Simulation summary

Formula; Space group; Method; Elastic constant C33 [GPa]; Elastic constant C44 [GPa]; Polycrystalline Poisson's ratio ν (Hill average); Longitudinal sound velocity vl (polycrystalline) [km s⁻¹]; Transverse elastic wave velocity in the polycrystal [km s⁻¹]; Debye characteristic temperature from elastic data [K]
ordered Hf1.5Ti0.5BiAs; P3m1; DFT-PBEsol; 173.5; 104.8; 0.279; 4.106; 2.273; 272.2